According to r²SCAN, Ag2SnSbSe4 (P2/m) (-1.2% biaxial strain in the (001) plane) has a D(E) averaged from about 0.2 eV below to about 0.2 eV above E_F of 0.202 states/eV per atom, an energy difference ΔE with respect to the unstrained lattice of 1.827 meV atom⁻¹ and a ⟨σ_∥⟩ (tension positive) of -1.061 GPa.
According to HISS, LaCoSb (I41md) (remark: doubtful: it relaxed to a cell whose proportions differ from the given one's by over 8%) has a D(E) averaged from about 0.2 eV below to about 0.2 eV above E_F of 0.445 states/eV per atom.
At the r²SCAN level, FeS (P-6m2) (remark: not the ground state) shows a D(E) averaged from about 0.2 eV below to about 0.2 eV above E_F of 0.417 states/eV per atom, an average Fermi velocity of 2.514 10⁵ m/s, a spin polarisation near the Fermi level of -12.69 % and a largest atomic spin magnetic moment of 3.500 Bohr magnetons. Measurements on FeS (hexagonal) find an ordered moment of 4 μB (for Fe, neutron diffraction).
According to PBEsol, NbCo4Al3 (I4/mmm) (+2% biaxial strain in the (001) plane, other dimensions held) has a D(E) averaged from about 0.2 eV below to about 0.2 eV above E_F of 0.426 states/eV per atom, a spin polarisation near the Fermi level of 56.80 %, a largest atomic spin magnetic moment of 0.589 Bohr magnetons, an energy difference ΔE with respect to the unstrained lattice of 12.16 meV atom⁻¹ and a ⟨σ_∥⟩ (tension positive) of 8.152 GPa.
According to r²SCAN, MoCo4Cu (I422, No. 97) has a D(E) averaged from about 0.2 eV below to about 0.2 eV above E_F of 1.034 states/eV per atom, a spin polarisation near the Fermi level of -55.34 % and a largest atomic spin magnetic moment of 1.574 Bohr magnetons.
According to LDA, Ag4Cu3Al (I4/mmm, No. 139) (with the lattice vectors of Pt4Cu3Al) has a D(E) averaged from about 0.2 eV below to about 0.2 eV above E_F of 0.303 states/eV per atom.
At the LDA level, hcp Nb shows a D(E) averaged from about 0.2 eV below to about 0.2 eV above E_F of 1.329 states/eV per atom, an average Fermi velocity of 5.075 10⁵ m/s and a structural energy difference ΔE relative to the bcc phase of 326.7 meV atom⁻¹.
At the PBEsol level, ScPtAuAl (F-43m, No. 216) shows a D(E) averaged from about 0.2 eV below to about 0.2 eV above E_F of 0.461 states/eV per atom, an average Fermi velocity of 7.192 10⁵ m/s, a VRH shear modulus G of 15.58 GPa, an E_Hill of 45.19 GPa, a single-crystal elastic constant C11 of 172.6 GPa and a single-crystal elastic constant C12 of 140.8 GPa.
At the HLE17 level, TiNi2Si3 (R3m, No. 160) (pressure: 1.5 GPa) shows a D(E) averaged from about 0.2 eV below to about 0.2 eV above E_F of 0.363 states/eV per atom.
At the HISS level, Ti2CrRuN4 (P-6m2, No. 187) shows a D(E) averaged from about 0.2 eV below to about 0.2 eV above E_F of 0.339 states/eV per atom.
At the HSE06 level, Hg9Li (Pmmm, No. 47) shows a D(E) averaged from about 0.2 eV below to about 0.2 eV above E_F of 0.254 states/eV per atom.
At the vdW-DF-cx level, Au3Cu4Si (P4/mmm, No. 123) (pressure: 9 GPa) shows a D(E) averaged from about 0.2 eV below to about 0.2 eV above E_F of 0.286 states/eV per atom.
According to rMS-RPBEl, Mg2In6N (Fm-3m, No. 225) (remark: doubtful) has a D(E) averaged from about 0.2 eV below to about 0.2 eV above E_F of 0.332 states/eV per atom.
At the TM level, BaPd2Zn (Pmmn, No. 59) (remark: doubtful) shows a D(E) averaged from about 0.2 eV below to about 0.2 eV above E_F of 0.414 states/eV per atom.
According to MS1, Nb2MnFeIr2Al2 (P-4m2, No. 115) (-0.75% isotropic strain within the (001) plane) has a D(E) averaged from about 0.2 eV below to about 0.2 eV above E_F of 0.193 states/eV per atom, a spin polarisation near the Fermi level of 83.91 %, a largest atomic spin magnetic moment of 1.347 Bohr magnetons, an energy difference ΔE with respect to the unstrained lattice of 1.990 meV atom⁻¹ and a ⟨σ_∥⟩ (tension positive) of -2.839 GPa.
According to r²SCAN, L12 PtNi3 (+1.5% uniaxial strain parallel to [110]) has a D(E) averaged from about 0.2 eV below to about 0.2 eV above E_F of 1.204 states/eV per atom, an average Fermi velocity of 2.965 10⁵ m/s, a spin polarisation near the Fermi level of -74.13 %, a largest atomic spin magnetic moment of 0.857 Bohr magnetons, an energy difference ΔE with respect to the unstrained lattice of 1.463 meV atom⁻¹ and a σ (uniaxial, tension positive) of 3.391 GPa.
At the HSE06 level, Sc3Pb7 (Cmmm, No. 65) (with the lattice vectors of Gd3Pb7) shows a D(E) averaged from about 0.2 eV below to about 0.2 eV above E_F of 0.505 states/eV per atom.
According to vdW-DF3-opt1, TcPt3O6 (Cmmm) (-1.5% biaxial strain in the (010) plane) has a D(E) averaged from about 0.2 eV below to about 0.2 eV above E_F of 0.498 states/eV per atom, an energy difference ΔE with respect to the unstrained lattice of 5.534 meV atom⁻¹ and a ⟨σ_∥⟩ (tension positive) of -4.735 GPa.
At the HSE06 level, PtPd3 (Cmmm) shows a D(E) averaged from about 0.2 eV below to about 0.2 eV above E_F of 1.182 states/eV per atom, an average Fermi velocity of 3.589 10⁵ m/s, a VRH shear modulus G of 40.73 GPa, an E_Hill of 114.5 GPa, a VRH Poisson's ratio of 0.406 and a longitudinal sound speed in the polycrystalline material of 4.230 km s⁻¹.
According to r²SCAN, CsCl-type IrAl (+0.75% uniaxial strain parallel to [001]) (remark: doubtful: the average over energy may be far from the value at the Fermi level itself, and can even change the other way) has a D(E) averaged from about 0.2 eV below to about 0.2 eV above E_F of 0.283 states/eV per atom.
At the MS-PBEl level, AgCuBi (I4/mmm, No. 139) shows a D(E) averaged from about 0.2 eV below to about 0.2 eV above E_F of 0.420 states/eV per atom.
At the r²SCAN level, TiCo2NiSi5 (P3m1, No. 156) shows a D(E) averaged from about 0.2 eV below to about 0.2 eV above E_F of 0.383 states/eV per atom.
According to r2SCAN+SOC, cubic perovskite SrNiO3 has a D(E) averaged from about 0.2 eV below to about 0.2 eV above E_F of 0.844 states/eV per atom and a maximum absolute m_orb over all atomic sites of 0.061 Bohr magnetons.
According to LDA, MgLi5 (P-62m) has a D(E) averaged from about 0.2 eV below to about 0.2 eV above E_F of 0.456 states/eV per atom.